Computed values

## Mn₂SrP₂ [P3̄m1]
MS0 results
calculated band gap: 0.00 eV